DFT results

Formula & Case & Functional & Remark & Result \\
\hline
the aqueous cleavage of the Si-Ge bond of Si(GeH3)2F-GeH3 (a cluster model of SiGe) by F⁻ & 3 further explicit waters, etchant at 1 mol/L, an alternative to the lowest path found, associative path & PBE0-D3(BJ)/SMD//B3LYP-D4 & this method missed its lab check; rough, as a constrained structure stands in for a saddle; ωB97M-V's barriers for Ge and SiGe are far above those from measured etch rates & effective activation Gibbs energy at 25 °C (maximum rise above the lowest preceding minimum, reactants included) 66.4 kJ/mol \\
otherwise H-covered Si(110) & band of the Si-H stretch of SiH2 bonded to Cl and Si (2 modes per cell) at the reacting site before the step SiH2Cl* → SiH* + HCl(g) (at two bonded surface atoms (Si-SiH2Cl and Si-H)), 1.3 nm² cell & GGA-PBEsol & not checked against measurements & per-cell infrared absorption intensity for light polarized normal to the surface 2.3 km/mol \\
polar orthorhombic (Pca21) HfO2 with Co on 3.12% of the cation sites and compensating vacancies on 1.56% of the O sites & zero external stress, one special quasi-random Hf31CoO63 cell, domain-wall-free switching with interchange of the spacer and polar layers & HSE06 on r2SCAN+rVV10 geometries & not checked against measurements; may be too low, as this method's own top may lie elsewhere; another path to the same state is lower & ferroelectric switching barrier 59.7 meV per formula unit \\
amorphous HfO2 with 6.7 OH per nm² & reaction C4H10O3P* + H2O → BuPO3H2 + OH* at a full inhibitor layer of butylphosphonic acid (bound by BuPO3H2 + OH* → PC4H10O3* + H2O; 3.3 per nm²), 1.19 nm² cell, gas at 10 Pa & transition-state theory on HSE06-D3(BJ)//r2SCAN+rVV10 & r2SCAN+rVV10 missed its lab check on layers' densities and losses; one patch of a glass that a learned potential made & k_B T² d ln k_des/dT for the gaseous product at 250 °C 2.26 eV; log10 k in s⁻¹ for the product desorption step at 250 °C -0.4 \\